DFT results

formula; space group; functional; bulk modulus B_0 [GPa]
Cs2TeO4 (cesium tellurate); I4/mmm, No. 139; PBEsol; 39
NaScCuAgCl6; R3; MACE-MPA-0 (machine-learned potential); 25
W-Nb compound W4Nb3; R3m, No. 160; PBEsol; 260
Zr-Ta-Ru compound ZrTaRu2; P4/mmm, No. 123; PET-OMat-S (machine-learned potential); 197
HfTeH2; I4mm; PET-OMat-S (machine-learned potential); 80
barium lithium silver phosphide Ba4LiAg3P4; Imm2, No. 44; MACE-MPA-0 (machine-learned potential); 50
Sr2SiO4 (strontium orthosilicate); I4/mmm, No. 139; AM05; 133
Ti2Ge3C5; P3m1, No. 156; PET-MAD-S 1.6 (machine-learned potential); 162
barium gallium silicide Ba2Ga3Si; P6/mmm, No. 191; PBEsol; 47
Ca2TeCl2; P-3m1, No. 164; LDA; 50
Ta-Ru-Ni-Al compound TaRuNiAl; F-43m, No. 216; PET-OMat-S (machine-learned potential); 206
Zr-In-Sn compound Zr2InSn; P4/mmm, No. 123; PET-OMAD-S (machine-learned potential); 103
Mn4Co3Ni; P4/mmm; MACE-MPA-0 (machine-learned potential); 170
TaIr5; C2/m; PBEsol; 358
RbLiTeBr6; P312; PET-MAD-S 1.6 (machine-learned potential); 11
iridium indium boride Ir2In2B; Immm, No. 71; HSE12; 172